First-principles data

| compound | symmetry | theory | computed electronic band gap [eV] |
|---|---|---|---|
| BeSiAs₂ | Pmc2₁ | r2SCANh | 1.34 |
| Mg₃PN | Pnma | hybrid DFT (HSE06) | 2.37 |